Bi2In2S5O (P1), -1.5% biaxial strain in the (010) plane | DD-PBE0 | calculated energy gap 1.82 eV
ordered Mg0.6Zn0.4S0.6Se0.4 (R3m), lattice fixed to that of Cd3Zn2S3Se2 | DD-r2SCANH | calculated energy gap 3.60 eV
cubic antiperovskite Sr3SnO, +2.4% (001) biaxial strain | HSEsol | calculated energy gap 0.00 eV
Ti2W3 (R-3m) | HSE06 | calculated energy gap 0.00 eV